Simulation summary

Within OFR2, a neutral missing C atom (v_C) (next to 2 Nb, 3 Ta and 1 Ti) in triclinic Ta3Nb2TiC6 [#2] (24-atom cell) is found to have a density of states within about 0.4 eV of the Fermi level of 0.333 states/eV per atom.
A neutral Ru vacancy in VRu2Zn [Fm-3m] (32-atom cell) was studied in HSE06, where its density of states within about 0.4 eV of the Fermi level equals 0.580 states/eV per atom.
A neutral missing Nb atom (v_Nb) (site 2 of 3) in monoclinic Ti4Nb3 [#11] (28-atom cell) was studied in PBEsol, where its density of states within about 0.4 eV of the Fermi level equals 1.495 states/eV per atom.
tetragonal Rh8Pd [#139] was studied in r2SCAN, where its density of states within about 0.4 eV of the Fermi level equals 1.443 states/eV per atom.
orthorhombic Ca2Au4AgAl3 [#21] was studied in HSE06, where its density of states within about 0.4 eV of the Fermi level equals 0.342 states/eV per atom.
An As-on-Al substitution (As_Al) in tau-manganese aluminum (1 in 16) was studied in PBEsol, where its density of states within about 0.4 eV of the Fermi level equals 0.589 states/eV per atom, its spin polarisation near the Fermi level equals -40.19 % and its largest spin moment on one atom equals 2.256 μB.
A neutral missing Au atom (v_Au) in cubic TiNi4Au [#216] (24-atom cell) was studied in WC, where its density of states within about 0.4 eV of the Fermi level equals 0.881 states/eV per atom.
Within LAK, a Cu-on-Si substitution (Cu_Si) in tetragonal PtAl4Si [#123] (1 in 4) is found to have a density of states within about 0.4 eV of the Fermi level of 0.234 states/eV per atom.
A neutral missing N atom (v_N) (site 5 of 6) in monoclinic HfTa3N6 [#11] (40-atom cell) was studied in HSE06, where its density of states within about 0.4 eV of the Fermi level equals 0.153 states/eV per atom.
A neutral As-on-P antisite (As_P) (next to 1 As and 4 Mo) in monoclinic Mo2P3As [#8] (36-atom cell) was studied in HSE06, where its density of states within about 0.4 eV of the Fermi level equals 0.125 states/eV per atom.
Within rev-vdW-DF2, a neutral W interstitial (W_i) in rhombohedral W4C3 [#166] (28-atom cell) is found to have a density of states within about 0.4 eV of the Fermi level of 0.443 states/eV per atom.
A Mo-on-Fe substitution (Mo_Fe) in orthorhombic Sc3FeC3 [#63] (1 in 4) was studied in PBEsol, where its density of states within about 0.4 eV of the Fermi level equals 0.579 states/eV per atom, its spin polarisation near the Fermi level equals -4.23 %, its net spin moment of the cell equals 0.594 μB and its largest spin moment on one atom equals 0.541 μB.
RuPdP [F-43m] was studied in r2SCAN, where its density of states within about 0.4 eV of the Fermi level equals 0.426 states/eV per atom.
orthorhombic plumbic oxide [#62] was studied in vdW-DF3-opt1 (remark: doubtful: the average over energy may be far from the value at the Fermi level itself, and can even change the other way), where its density of states within about 0.4 eV of the Fermi level equals 0.578 states/eV per atom.
Within HSE06, triclinic Ca3Au8Si3 [#2] is found to have a density of states within about 0.4 eV of the Fermi level of 0.302 states/eV per atom.
A neutral Ga-on-Hf antisite (Ga_Hf) in trigonal Hf3Rh2NiGa3 [#157] (27-atom cell) was studied in vdW-DF3-opt1, where its density of states within about 0.4 eV of the Fermi level equals 0.507 states/eV per atom.
Within AM05, orthorhombic Y2ZnAl3 [#69] is found to have a density of states within about 0.4 eV of the Fermi level of 0.515 states/eV per atom.
An In-on-Ge substitution (In_Ge) in tetragonal Ti2Ge [#140] (1 in 8) was studied in LDA, where its density of states within about 0.4 eV of the Fermi level equals 0.803 states/eV per atom.
Within OFR2, a Pb-on-Pt substitution (Pb_Pt) in moncheite (platinum ditelluride) (1 in 9) is found to have a density of states within about 0.4 eV of the Fermi level of 0.409 states/eV per atom.
tetragonal Hf3Si2 [#127] was studied in vdW-DF-cx, where its density of states within about 0.4 eV of the Fermi level equals 0.664 states/eV per atom.
Within rVV10, Y8C3NS4 [R-3m] is found to have a density of states within about 0.4 eV of the Fermi level of 0.153 states/eV per atom.
Within HSE06, an In-on-Si substitution (In_Si) in tetragonal TiNb2Si2 [#127] (1 in 12) is found to have a density of states within about 0.4 eV of the Fermi level of 0.233 states/eV per atom.
Within PBEsol, a Ga-on-Al substitution (Ga_Al) in trigonal LuAuAl [#157] (1 in 9) is found to have a density of states within about 0.4 eV of the Fermi level of 0.480 states/eV per atom.
Within SOGGA, a neutral missing Pt atom (v_Pt) (next to 2 Hf, 8 Pt and 2 Sc) in tetragonal ScHfPt6 [#123] (32-atom cell) is found to have a density of states within about 0.4 eV of the Fermi level of 0.416 states/eV per atom.